First-principles data

Compound & Symmetry & Case & Theory & Remark & Result \\
\hline
ordered Zn$_{0.25}$Hg$_{0.75}$Te & No. 215 & - & PET-MAD-S 1.6 (machine-learned potential) & - & formation energy per atom -0.30 eV per atom \\
HgZn$_2$S$_3$ & No. 186 & - & PBEsol & - & formation energy per atom -0.59 eV per atom \\
AgCuPS4 & I-4 & - & PBEsol & - & B$_0$ 43 GPa \\
ZrSn$_2$S$_4$Se$_2$ & No. 156 & -1.5% uniaxial strain along [11-20] & r2SCAN+D3(BJ) & - & E$_{strain}$ 2.073 meV atom⁻¹; uniaxial stress (+ tensile, − compressive) -1.879 GPa \\
In2AlGaPAs3 & Cm & - & DD-RSH-CAM & - & calculated band-gap energy 1.31 eV \\
La$_2$Zn$_2$AsSbO$_2$ & No. 99 & +2.4% biaxial strain in the (001) plane & HSE06 & without LO-TO splitting & maximum zone-center phonon frequency (no LO-TO splitting) 393 1/cm \\
Pd2CuSn4 & R-3m & +3.6% shear strain between [0001] and [1-100] & PBEsol & - & lowest optical phonon frequency at Γ (imaginary shown as negative) 50.96 1/cm \\
ordered CdS$_{0.75}$Se$_{0.125}$Te$_{0.125}$ & No. 160 & - & r2SCAN & - & mean atomic volume 26.9 Å³/atom \\